Simulation summary

1. La4C4SO3 (space group Cm): r²SCAN+D3(BJ) (remark: doubtful: it includes the strain energy of another functional's geometry) E_mix (ref. LaCO and LaCS, both C2/m) 97.75 meV atom⁻¹